At the DFT-PBEsol level, the (001) surface of TaVB3 (Cmcm) (4.6 Å film) shows a surface energy per unit area of 3.7 J/m².
At the vdW-DF2 level, intermetallic SrTaIr(100) surface (P4/nmm) (6.8 Å thick layer) shows an average DOS within approximately ±0.2 eV of the Fermi level of 1.325 states/eV per atom.
According to MACE-MPA-0+D3(BJ) (machine-learned potential), the barium zirconium oxide Ba₂Zr₃O₈ (C2/m) has a frequency of the lowest Γ-point optical mode (negative values denote imaginary frequencies) of 89.11 cm⁻¹.
At the DFT (r2SCAN) level, germanium at the indium position (GeIn) in a sheet of InSiTe₃ (substituted fraction x = 1/6) shows a ΔE_sub of 1.4 eV.